First-principles data

We ran ωB97X-D3(BJ) on the transition state of the gas-phase ligand exchange MoO2(acac)2 + SiH(CH3)3 → MoH(O)2(acac) + Si(CH3)3(OC(CH3)(CHC(CH3)(O))) (singlet path; acac: acetylacetonate) and found that its interatomic distance R(Si-O) of the incipient bond is 2.10 angstrom and its Mayer bond order of the incipient Si···O bond is 0.42.
We ran harmonic transition-state theory on r2SCAN+rVV10//rev-vdW-DF2 on loss of one Cl from adsorbed SiClOC(CH₃)(CHC(CH₃)(O)) to adsorbed SiOC(CH₃)(CHC(CH₃)(O)) plus adsorbed Cl on Sc/Si-terminated ScSi(010) in the c < a < b setting (remark: the same calculation in rev-vdW-DF2 missed its lab check on barriers) and found that its lg(k_fwd/s⁻¹) at 200 °C is 12.4, its lg(k_fwd/s⁻¹) at 300 °C is 12.5, its lg(k_fwd/s⁻¹) at 400 °C is 12.6 and its log₁₀(k_−1/s⁻¹), reverse step, per site with θ = 1 for each reacting adsorbate, T = 300 °C is 4.1.
We ran r2SCAN molecular dynamics on one impact of a neutral 25 eV Xe atom on F/Si(100)-(2×1) (two F per dimer, one on each atom) (0° incidence (along the normal), aimed 0.1 Å from the top Si atom, passing an F 1.5 Å above the top at 0.59 Å and an Si at the top at 0.10 Å, slab temperature 0 K, depths from the uppermost host atom, positive into the slab) (remark: one trajectory, not a mean) and found that its potential energy change ΔV at 1.3 fs along the trajectory is -0.01 eV, its potential energy change ΔV at 11.6 fs along the trajectory is 0.07 eV, its potential energy change ΔV at 22.4 fs along the trajectory is 0.91 eV, its potential energy change ΔV at 33.6 fs along the trajectory is 3.92 eV, its potential energy change ΔV at 36.1 fs along the trajectory is 4.33 eV and its potential energy change ΔV at 46.2 fs along the trajectory is 2.95 eV.
When a Ga atom (bonded to 4 O; 2.95 Å from the defect) at interstitial H (charge -1; as a hydroxyl; nearest metals Ga at 2.3 Å, In at 2.8 Å, In at 2.8 Å, In at 2.9 Å and Ga at 2.9 Å) in amorphous In-Ga-Zn oxide (In:Ga:Zn = 2:3:1) is calculated with HSE06 on r2SCAN geometries (remark: such values missed their lab check; a learned potential made the glass; metals trap two of the electrons, and in HSE06 such forms are almost never as stable as charge +1; includes a lasting rearrangement of the glass), the ⁷¹Ga quadrupole coupling C_Q (eQV_zz/h) is 14.4 MHz.
When ligand dissociation over Al-terminated Ni₂Al₃(101̄1) (*Ni(CH₃C(O)CHC(CH₂)O) → *Ni + *CH₃C(O)CHC(CH₂)O) is calculated with r2SCAN+rVV10//rev-vdW-DF2 (remark: the same calculation in rev-vdW-DF2 missed its lab check; the saddle is mainly another motion than the bond's breaking), the activation energy from the adsorbed reactant is 1.02 eV.
We ran r2SCAN+rVV10 on rock salt Al0.75Sc0.25N with C on 4.17% of the anion sites and O on 4.17% of the anion sites (stress-free, one quasi-random Al36Sc12C2N44O2 cell) (remark: this method missed its lab check) and found that its E − E_wz is 175.3 meV per formula unit.
We ran r2SCAN+rVV10 on a loss peak (mostly the O-H stretch of weakly hydrogen-bonded OH bonded to Si) in the infrared difference spectrum (after less before, reacting groups only, field normal to the surface, 20 cm-1 line width) of the step O-MoCl4* + BEt3 → O-MoEtCl3* + BEt2Cl (earlier: MoCl5 binds at O-H and loses Cl as HCl) on SiO₂(101) (α-cristobalite, 4.9 single silanols/nm²) (1.6 nm² supercell) (remark: not checked against measurements; the product may have lower forms) and found that its decrease in IR intensity per cell (single-line equivalent, matched by peak height) is 150 km/mol.
We ran RPBE//rev-vdW-DF2 on dissociation of adsorbed SiH₂Cl₂ into SiHCl₂* and H* on Si-terminated NiSi₂(111) bearing 1.7 PF₃ per nm² (1.15 nm² surface supercell) (remark: not checked against measurements; an adsorbed state may be short-lived) and found that its reaction energy E_rxn, non-interacting separate adsorbates is -0.79 eV.